DFT results

SiH2I_ads → SiHI_ads + H_ads on silicon-terminated tetragonal MoSi2(112) was studied in rev-vdW-DF2, where its length of the breaking Si-H bond in the transition state equals 1.85 Å, its abs(ν_imag) at the TS, rigid slab equals 332 cm-1, its net charge on the adsorbate at the saddle point (Bader partitioning) equals -0.27 e and its ZPE difference between transition state and initial state equals -0.08 eV.